Computed values

Calculations on Nd3YAl4O12 (R-3c, no. 167) (ion: O, by: vacancy, directions: 3) with HSE06 (on a learned potential's structures, which DFT didn't relax again where its forces were small, with any size correction from that potential's own relaxations, and in HSE06's lattice) (remark: here with no correction for the supercell's size) yield a V_O diffusion barrier E_mig for transport in all three directions at the HSE06 level of 0.50 eV.
With a search for hops corrected in HSE06 (with a learned potential, which alone relaxed some or all structures), we obtain for hexagonal La2O3 (P-3m1, no. 164) (ion: O, by: vacancy, directions: 3) (remark: here with no correction for the supercell's size) a V_O diffusion barrier E_mig for transport in all three directions at the HSE06 level of 0.83 eV.
Calculations on Bi6IrO12 (R-3, no. 148) with a search for hops corrected in HSE06 (with a learned potential, which alone relaxed some or all structures) (remark: here with no correction for the supercell's size) yield a V_O diffusion barrier E_mig for transport in all three directions at the HSE06 level of 0.89 eV.
Calculations on TiV2O4 (Fd-3m, no. 227) with HSE06 (on a learned potential's structures, which DFT didn't relax again where its forces were small, with any size correction from that potential's own relaxations, and in HSE06's lattice) yield a V_O diffusion barrier E_mig for transport in all three directions at the HSE06 level of 1.86 eV.
With a search for hops corrected in HSE06 (with a learned potential, which alone relaxed some or all structures), we obtain for Ba4Cu3O6Se (Im-3m, no. 229) (ion: O, by: vacancy, directions: 3) a V_O diffusion barrier E_mig for transport in all three directions at the HSE06 level of 0.53 eV.
Calculations on La2UO6 (P2_12_12_1, no. 19) with a search for hops corrected in HSE06 (with a learned potential, which alone relaxed some or all structures) (remark: here with no correction for the supercell's size) yield a V_O diffusion barrier E_mig for transport in all three directions at the HSE06 level of 1.08 eV.
With HSE06 (on a learned potential's structures, which DFT didn't relax again where its forces were small, with any size correction from that potential's own relaxations, and in HSE06's lattice), we obtain for La7MgMn4Fe3O24 (R3) (ion: O, by: vacancy, directions: 3) (remark: here with no correction for the supercell's size) a V_O diffusion barrier E_mig for transport in all three directions at the HSE06 level of 0.70 eV.
With a search for hops corrected in HSE06 (with a learned potential, which alone relaxed some or all structures), we obtain for Ba2In2O5 (Pbam, no. 55) (ion: O, by: vacancy, directions: 3) (remark: here with no correction for the supercell's size) a V_O diffusion barrier E_mig for transport in all three directions at the HSE06 level of 0.97 eV.
Calculations on HfO2 (P4_2/nmc, no. 137) (ion: O, by: vacancy, directions: 3) with HSE06 (on a learned potential's structures, which DFT didn't relax again where its forces were small, with any size correction from that potential's own relaxations, and in HSE06's lattice) (remark: here with no correction for the supercell's size) yield a V_O diffusion barrier E_mig for transport in all three directions at the HSE06 level of 0.69 eV.
With a search for hops corrected in HSE06 (with a learned potential, which alone relaxed some or all structures), we obtain for La6IrO12 (R-3) a V_O diffusion barrier E_mig for transport in all three directions at the HSE06 level of 0.70 eV.